First-principles data

According to HSE06, a (20-1)-oriented Sn3Zn3Cu6Se4S8 surface [No. 8] (outermost layer Cu6Se4S2, subsurface Zn3Sn3S6, from the bulk band edges) has an electron affinity χ of 5.19 eV.
At the HSE06 level, the (010) surface of lammerite (Cu3(AsO4)2) [P21/c] (ending in 2 O over Cu, from the bulk band edges) shows an electron affinity χ of 4.40 eV.
According to r2SCAN, a (100)-oriented Mg2B24C surface [No. 118] (outermost layer Mg2C, subsurface 2 B, from the bulk band edges) has an electron affinity χ of 1.77 eV.
At the r2SCAN level, the (010) surface of YRuO3 [Pnma] (ending in YO over O, from the bulk band edges) shows an electron affinity χ of 2.63 eV.
According to HSE06, a (010)-oriented Sn4AuK3 surface [No. 59] (outermost layer K, subsurface Sn, from the bulk band edges) has an electron affinity χ of 1.45 eV.
At the HSE06 level, a (101)-oriented CuBaSF surface [No. 129] (outermost layer S, subsurface CuF, from the bulk band edges) shows an electron affinity χ of 1.63 eV.
According to HSE06, a (010)-oriented SnAg2BaS4 surface [No. 23] (outermost layer 2 S, subsurface BaAg2Sn, from the bulk band edges) has an electron affinity χ of 4.16 eV.
At the HSE06 level, the (210) surface of cubic BaSnO3 [Pm-3m] (ending in half a plane of BaO over SnO2, from the bulk band edges) shows an electron affinity χ of 3.39 eV. When BaSnO3 (Pm-3m) is measured, the electron affinity is 3.91 eV.
At the HSE06 level, a (001)-oriented Cu2SiSe3 surface [No. 9] (outermost layer a half layer of Se, subsurface 2 Cu, from the bulk band edges) shows an electron affinity χ of 4.85 eV.
At the r2SCAN level, the (211) surface of BiCu2O4 [I41/a] (ending in O over Cu, from the bulk band edges) shows an electron affinity χ of 5.45 eV.
At the HSE06 level, the (001) surface of Co3Cr4(PO4)6 [P-1] (ending in O over Cr, O and P, from the bulk band edges) shows an electron affinity χ of 3.37 eV.
At the r2SCAN level, a (30-1)-oriented Ag2B2SeS3 surface [No. 5] (outermost layer S, subsurface Ag2B2SeS, from the bulk band edges) shows an electron affinity χ of 3.48 eV.
According to r2SCAN, a (110)-oriented Sn2Mg3O7 surface [No. 36] (outermost layer O, subsurface Mg and O, from the bulk band edges) has an electron affinity χ of 3.85 eV.
According to HSE06, a (010)-oriented LaP2 surface [No. 9] (outermost layer P, subsurface La, from the bulk band edges) has an electron affinity χ of 2.92 eV.
According to HSE06, the (011) surface of Mg(ClO4)2 [P21/c] (ending in O over half a plane of O, Cl and 2 O, from the bulk band edges) has an electron affinity χ of 2.71 eV.
At the r2SCAN level, a (102)-oriented BeZn2MgO4 surface [No. 121] (outermost layer O, subsurface MgZn2BeO2, from the bulk band edges) shows an electron affinity χ of 3.36 eV.
At the r2SCAN level, a (010)-oriented Zn2HgS3 surface [No. 43] (outermost layer HgZnS2, subsurface S, from the bulk band edges) shows an electron affinity χ of 4.71 eV.
According to HSE06, a (100)-oriented MgGe2O5 surface [No. 15] (outermost layer O, subsurface O and MgGe2O, from the bulk band edges) has an electron affinity χ of 3.98 eV.
According to HSE06, a (10-1)-oriented CrInBi2O6 surface [No. 14] (outermost layer 2 O, subsurface O, Bi2InCr, O, 2 O and O, from the bulk band edges) has an electron affinity χ of 2.81 eV.
According to HSE06, the (001) surface of C32H24N2O8Rh2 [C2/m] (ending in H over C, 2 H, 2 C, 2 C, 2 H, C, H, C, C, 2 H and C2O2, from the bulk band edges) has an electron affinity χ of 2.14 eV.
At the HSE06 level, a (010)-oriented VS surface [No. 63] (outermost layer S, subsurface 2 V, from the bulk band edges) shows an electron affinity χ of 3.28 eV.
At the HSE06 level, a (110)-oriented pyrite-type PtN2 surface (outermost layer PtN2 (out of Pt2N2), subsurface N, from the bulk band edges) shows an electron affinity χ of 3.08 eV.
At the r2SCAN level, a (11-20)-oriented BaBPO5 surface [No. 152] (outermost layer 2 O, subsurface BaP, 2 O and 2 B, from the bulk band edges) shows an electron affinity χ of 0.61 eV.
According to HSE06, a (110)-oriented Bi2CaO4 surface [No. 15] (outermost layer Bi, subsurface CaO3, from the bulk band edges) has an electron affinity χ of 1.70 eV.